compound	space group	theory	remark	magnetic moment per atom [μB per atom]
YAgO$_2$	R$\bar{3}$m	r²SCAN	-	0.0
Cu$_2$CdSnTeSe$_3$	Cm	r²SCAN	-	0.0
La$_3$BiCu$_2$O$_8$	Amm2	r²SCAN	-	0.0
CePdIn$_4$	Cmcm	r2SCAN+rVV10	the magnetic order is undecided	0.0
Ni$_7$MnO$_{16}$	P$\bar{3}$m1	r2SCAN+U+rVV10	-	0.0
TmCu2Ge2	I4/mmm	r²SCAN	4f moments left out	0.0
Pd$_2$CdSi	Cmcm	r²SCAN	-	0.0
CuAl2AsSe2	I-4m2	r²SCAN	-	0.0
Mg3Ni2Si2	Immm	r²SCAN	-	0.0
Y$_8$Si$_{11}$	Imm2	r²SCAN	-	0.0
Ta2Te2Se	C2/m	r2SCAN+rVV10	-	0.0
Ba$_3$TcO$_6$	C2/m	r²SCAN	the magnetic order is undecided	0.0